Calculated properties

compound, symmetry, theory, result
Pt2CuSn, "I4/mmm, no. 139", r2SCAN, principal component of the electric field gradient at the platinum site 12.3 ×10²¹ V/m²; asymmetry parameter of the electric field gradient at Pt 0.00
Ca2Pt2Sn, Immm, r2SCAN, principal component of the electric field gradient at the platinum site 30.2 ×10²¹ V/m²; asymmetry parameter of the electric field gradient at Pt 0.88
MgIr2B2, I4/mmm, r2SCAN, principal component of the electric field gradient at the iridium site 34.8 ×10²¹ V/m²; asymmetry parameter of the electric field gradient at Ir 0.00
AcGeIrO6, "P-31c, no. 163", r2SCAN, principal component of the electric field gradient at the iridium site -34.2 ×10²¹ V/m²; asymmetry parameter of the electric field gradient at Ir 0.00; unsigned quadrupole coupling constant (QCC) of Ir 674 MHz; highest ν_NQR(Ir) 337 MHz